Computed values

CCSD(T)//ωB97X-D3(BJ) gives the gas-phase dissociative electron attachment e⁻ + OiPr → MeCHO + CH3⁻ (parent molecule: isopropoxyl radical) (remark: not checked against measurements) a 0 K thermochemical limit for the reaction of 0.16 eV.